crystal	symmetry	case	functional	remark	result
trigonal ordered In₀.₂₅Ga₀.₇₅S	P3m1, trigonal	sulfur-site chlorine (site 1 of 4), 2.78% Cl	BLYP+D3(BJ)	doubtful	net magnetic moment of the simulation cell (spin only) 0.008 Bohr magnetons; largest local spin magnetic moment μ_spin 0.001 Bohr magnetons
orthorhombic Cd₃SnS₄	Cmmm, orthorhombic	-	DFT (PBEsol)	doubtful: the average over energy may be far from the value at the Fermi level itself, and can even change the other way	DOS near EF (about ±0.4 eV) 0.123 states/eV per atom
Cd2HgF6	P-3m1	Cu substituting for Cd, 1 in 8	DFT (r2SCAN)	-	substitution energy 2.71 eV
monoclinic TiSn₂S₄Se₂	Cm, monoclinic	two-dimensional crystal, 1 layer	PBE+D3(BJ)	-	cleavage energy Ecl 0.36 J/m^2